Computed values

DFT-PBEsol gives the (112̄0) surface of wurtzite CuH (5.7 Å thick film) an ionization potential of 4.3 eV.